Computed values

Compound & Symmetry & Case & Functional & Minimum optical phonon frequency ω$_{min}$ at the Γ point (imaginary modes negative) [cm-1] \\
\hline
O$_5$TaV & Pmn2$_1$ & +1.6% biaxial strain in the (010) plane, other dimensions held & PET-OMAD-S+D3(BJ) (machine-learned potential) & 29.37 \\